DFT results

formula & theory & remark & result \\
\hline
Pm-3m AuZn(100) on P21/m NbSe3(10-1) & r²SCAN+rVV10 & - & work of separation 0.85 J/m²; shortest distance across 2.41 Å; contact potential -0.24 eV \\
Cu$_{2}$HgSiTe$_{4}$(001) [I$\bar{4}$2m]/MoO$_{3}$(100) [Pnma] interface & r²SCAN+rVV10 & - & work of separation 0.40 J/m²; shortest distance across 1.90 Å; interface dipole -2.03 eV \\
TiAl(101) on Al2O3(11−20) (corundum structure) & r²SCAN+rVV10 & this method failed a lab check: a work of adhesion's change between two substrates & work of separation 1.74 J/m²; work of adhesion (at most twice the metal's surface energy) 1.74 J/m²; contact angle 99 degrees \\
Hf(0001) [P6$_{3}$/mmc]/MnAs(10$\bar{1}$1) [P6$_{3}$/mmc] interface & r²SCAN+rVV10 & - & work of separation 3.37 J/m²; shortest distance across 2.56 Å; contact potential -0.39 eV \\
PrMg(110) [Pm$\bar{3}$m]/In$_{6}$S$_{7}$(101) [P2$_{1}$/m] interface & r²SCAN+rVV10 & this method failed a lab check: work of separation & work of separation 1.83 J/m² \\
Ir(110) [Fm$\bar{3}$m]/GdAlO$_{3}$(001) [Pnma] interface & r²SCAN+rVV10 & this method failed a lab check: work of separation & work of separation 2.18 J/m² \\
PdSb$_{2}$(110) [Pa$\bar{3}$]/LaAlO$_{3}$(110) [Pm$\bar{3}$m] interface & r²SCAN+rVV10 & this method failed a lab check: work of separation & work of separation 0.97 J/m² \\
YCuS$_{2}$(001) [Pnma]/InS(010) [Pnnm] interface & r²SCAN+rVV10 & - & work of separation 0.55 J/m²; shortest distance across 2.23 Å; interface dipole -0.74 eV \\
SrH$_{2}$(100) [Pnma]/K$_{2}$PtS$_{2}$(011) [Immm] interface & r²SCAN+rVV10 & - & work of separation 0.39 J/m²; shortest distance across 2.65 Å; interface dipole 1.12 eV \\
Zr$_{5}$Te$_{4}$(110) [I4/m]/Ta$_{2}$Si(101) [I4/mcm] interface & r²SCAN+rVV10 & - & work of separation 1.81 J/m²; shortest distance across 2.68 Å; contact potential -0.38 eV \\
Re(0001) in contact with MoSi$_{2}$(001) & r²SCAN+rVV10 & - & work of separation 4.80 J/m²; work of adhesion (at most twice the metal's surface energy) 4.80 J/m²; contact angle 60 degrees; spacing 1.93 Å \\
InGaP$_{2}$(112) [P$\bar{4}$m2] [zincblende (110)]/Rb$_{2}$Se(110) [Fm$\bar{3}$m] interface & r²SCAN+rVV10 & - & work of separation 0.72 J/m²; shortest distance across 2.64 Å; interface dipole 2.35 eV \\